Calculated properties

Formula, Case, Theory, Remark, Vacuum level at the polarization's positive face minus that at its negative face [eV]
a free-standing (011) film of 8 cation layers cut from polar orthorhombic (Pca21) Hf0.5Zr0.5O2, "polar axis c, Hf and Zr in alternate planes, 1×2 cell, with 3 × (OH⁻ added on the positive face and H⁺ added on the negative face) per 75 Å² cell", r2SCAN on r2SCAN+rVV10 geometries, not checked against measurements; it may have no barrier to the lower form; sensitive to the arrangement of H; only metastable, 0.07